Q: What does r2SCAN+rVV10 give for the reaction O-[C3H9Si]* + MoCl5 → O-MoCl4* + [C3H9Si]Cl at a full inhibitor layer of (dimethylamino)trimethylsilane (bound by SiMe3(NMe2) + H* → SiC3H9* + C2H7N; 2.5 per nm²) on α-cristobalite SiO2(101) with 4.9 Q³ silanols per nm² (1.63 nm² cell)?
A: The d(Si–Cl) of the reacting pair at the TS is 2.75 Å, the d(Mo–O) of the reacting pair at the TS is 2.07 Å, the d(Si–O) of the reacting pair at the TS is 2.33 Å and the d(Mo–Cl) of the reacting pair at the TS is 2.36 Å.